Q: What does DFT-PBEsol give for the (111) facet of L12 Ni3Mn (8.2 Å thick film)?
A: The electron work function is 4.63 eV.